Calculated properties

compound; space group; system; experiment; theory; result
ordered Li0.5Na0.5AlSe2; I-42m; on the lattice of LiAgAl2Se4; -; HSE06; calculated min. direct gap 3.140 eV
rocksalt sodium fluoride; -; +1.6% biaxial strain in the (001) plane, other dimensions held; unstrained NaF (NaCl structure, Fm-3m): band gap 11.6 eV; HSE06@PBE; calculated min. direct gap 8.312 eV
ordered Hg0.6Zn0.4S; R3m; +2% biaxial strain in the (11-20) plane; -; HSE06; "calculated min. direct gap 0.870 eV; energy relative to the unstrained structure 6.093 meV/atom; average of the two in-plane principal stresses (tension taken as positive) 2.126 GPa"
Al6AsP5; Cm; +1% uniaxial strain along [001]; -; LAK; calculated min. direct gap 2.525 eV
Na4CdAs2; R-3m; +2.4% biaxial strain in the (0001) plane, other dimensions held; -; GW (G₀W₀@r²SCAN); calculated min. direct gap 1.528 eV
pyrite-type lead(IV) oxide; Pa-3; +3% uniaxial strain along [111], other dimensions held; -; Hartree-Fock; calculated min. direct gap 6.418 eV
Pb6S2SeTe3; C2/m; -; -; MN12-SX; "calculated min. direct gap 1.339 eV; median energy of optical excitations 3.078 eV"
PdSiS; Pca21; -; -; SOGGA; calculated min. direct gap 1.050 eV
silver zirconium selenide (Ag2ZrSe3); Cmc21; -; -; HSE06; calculated min. direct gap 1.325 eV
Lu2O3; Cmcm; -3% biaxial strain in the (010) plane; unstrained Lu2O3 (cubic, Ia-3): band gap 5.8 eV; r2SCAN; calculated min. direct gap 2.826 eV
HfSn3S6Se2; P3m1; +3% biaxial strain in the (10-10) plane, other dimensions held; -; SOGGA; calculated min. direct gap 0.941 eV
ordered Hg0.6Cd0.4S; R3m; -; -; HSE06; calculated min. direct gap 0.883 eV